First-principles data

Q: What does HSE06 give for a copper-for-silicon substitution in α-quartz silica in P3221 (charge -1, spin 1, about C2 symmetry, nucleus: O with 2 Si at 1.60 to 1.62 Å, 4.33 Å from the atom with the most spin, mean of 2 alike)?
A: The net p spin on the atom (in its PAW sphere) is 0.006 electrons.

Task: estimate the r2SCAN+rVV10 result for gallium atom replacing sulfur in a free-standing 2H-WS2 monolayer (remark: such values missed their lab check).
Answer: transition level above valence band (+1/0) 0.55 eV, transition level below conduction band (+1/0) 1.42 eV, transition level relative to the vacuum level (+1/0) -5.40 eV, transition level above valence band (0/-1) 1.59 eV, transition level below conduction band (0/-1) 0.38 eV and transition level relative to the vacuum level (0/-1) -4.36 eV

Q: What does ωB97M-V/SMD//B3LYP-D4 with 12 explicit outer waters and a learned potential's vibrations give for the aqueous conversion of [TeO2(OH)4]²⁻ (octahedral, singlet) to [TeO4]²⁻ (tetrahedral, singlet) (balanced by liquid water) (remark: not checked against measurements; unsure by about 10 kJ/mol)?
A: The standard Gibbs energy change at 25 °C is 22.0 kJ/mol.

Task: estimate the r2SCAN result for an O atom (of a hydroxyl; neighbours Ga at 1.92 Å (which has 4 O), Zn at 1.96 Å (4 O), Zn at 2.39 Å (5 O); H at 0.974 Å; 0.97 Å from the defect) at interstitial H (charge +1; as a hydroxyl; nearest metals Zn at 2.3 Å, Ga at 2.4 Å, Zn at 2.8 Å, Zn at 2.9 Å and Zn at 3.1 Å) in low-density amorphous InGaZnO4 (5.53 g/cm³) (remark: such values missed their lab check; a learned potential made the glass; the sign means little, as η is near 1).
Answer: quadrupole coupling C_Q of ¹⁷O -6.25 MHz and field-gradient asymmetry η 0.89

Task: estimate the r2SCAN result for a Si dangling bond (backed by three C) near the interface of SiO2 on the polar faces of 4H-SiC (model 3) (0.7 Å into the 4H-SiC from interface 1, the Si face, (0001), of 4H-SiC against SiO2) (remark: one site in one model; shallow levels aren't counted).
Answer: stable charge with the Fermi level at the VBM of 4H-SiC 1 e and stable charge with the Fermi level at the CBM of 4H-SiC -1 e

Task: estimate the transition-state theory on rev-vdW-DF2//r2SCAN+rVV10 result for MoF6 adsorbed on a full inhibitor layer of ethanol (bound by EtOH → C2H5O* + ½ H2; 6.7 per nm²) on bare TiN(100) (1.78 nm² cell, gas at 10 Pa) (remark: not checked against measurements; each molecule is taken to wait as the bound ion; it binds more strongly between the inhibitors; its electronic state is in doubt; the adsorbed precursor is ionized, so this holds only at about one per cell; with estimated vibrations).
Answer: log10 of the equilibrium fractional coverage by the intact molecule, ignoring reactions (400 °C) -2.8

Q: What does r2SCAN+rVV10 give for an MFM capacitor at V = 0 (film: Pca21 Hf0.5Zr0.5O2 (001), both electrodes: TiN (111) with Ti termination) (8 cation planes thick, ordered alloy, rock-salt TiN strained to fit the film, abrupt single-domain model, polarization counted from cubic fluorite, polarized from bottom to top, with one O vacancy in the outermost layer at the top interface, one per 79 Å², neutral cell) (remark: not checked against measurements; the film became distorted at an interface)?
A: The distance from the emptied site to the nearest Zr (after relaxation) is 2.26 Å, the distance from the emptied site to the nearest Ti (after relaxation) is 2.01 Å, the distance from the emptied site to the nearest O (after relaxation) is 2.59 Å and the distance from the emptied site to the nearest Hf (after relaxation) is 2.22 Å.

Task: estimate the rev-vdW-DF2 result for the band of the Si-H stretch of SiH bonded to C and two Si (one mode per cell) at the reacting site after the step Si2H6(g) → Si2H5* + H* (at the two atoms of one dimer (bare Si and bare C)) on bare silicon (001) surface with a 2×1 reconstruction (2.4 nm² cell) (remark: the product may have lower forms).
Answer: harmonic wavenumber 2077 cm-1